compound & symmetry & system & method & remark & total magnetic moment per cell [Bohr magnetons] & maximum spin magnetic moment on a single atom [Bohr magnetons] \\
\hline
half-Heusler TiCoSb & F-43m & Sn substituting for Sb, 1 in 8 & TPSS & doubtful & 0.002 & 0.000 \\
rhombohedral ordered Ge$_{1.5}$Si$_{1.5}$N$_{4}$ & R$\bar{3}$m & V$_\text{Ge}^{0}$ (4-fold site), 28-atom simulation cell & PBEsol & doubtful & 0.274 & 0.062 \\